Simulation summary

triclinic (BF3)(PF3) (P1) by r²SCAN+rVV10 -> G-modulus 4 GPa, tensile modulus 11 GPa
tetragonal MgCd2Sb6(1 1 1) surface (I4_122) by r²SCAN+rVV10 (remark: perhaps lowered by a distortion) -> surface energy per unit area 0.6 J/m2
Gd2Hf4O11 (Cm) by r²SCAN -> volume per atom 12 Å3/atom
trigonal La4Nb4W5O27 (P-3c1), wavelength: 633, thickness: 10 by r²SCAN -> smallest eigenvalue of the plasma frequency tensor 3.65 eV, ratio of the second-largest to the largest principal plasma energy 1, width of the transparency window above the lowest plasmon 0.00 eV, reflectance R at λ = 633 nm 43 %, negative of the ratio of the real to the imaginary part of the permittivity at 633 nm 0.86, lightness in CIE L*a*b* colour space 50
tetragonal LiTiO2 (P-4m2) by r²SCAN+DMFT at 600 K with no U on the anions, paramagnetic, from the conductivity under 0.5 eV -> DMFT plasma energy from the partial conductivity sum rule with a cutoff of 0.5 eV 2.18 eV
cubic TaRe (Pm-3m) by r²SCAN -> magnetization M 0.0 μB/atom
rhombohedral HfVO3 (R3c), temperature: 300 by r²SCAN+U (remark: without scattering by spins) -> largest eigenvalue of κ_lat (r2SCAN+U, phonon BTE, T = 300 K) 21.82 W m-1 K-1, average lattice thermal conductivity of the isotopically pure crystal at room temperature (BTE, r2SCAN+U) 19.14 W m-1 K-1, a-axis lattice thermal conductivity κ_lat at room temperature (r2SCAN+U, phonon BTE) 17.67 W m-1 K-1, lattice thermal conductivity along the b axis at room temperature (BTE, r2SCAN+U) 17.67 W m-1 K-1, r²SCAN+U Boltzmann transport lattice thermal conductivity κ_lat along [001] at room temperature 21.82 W m-1 K-1
tetragonal Fe2RuBe2Si3 (P4/mmm) by r²SCAN -> magnetization M 0.0 μB/atom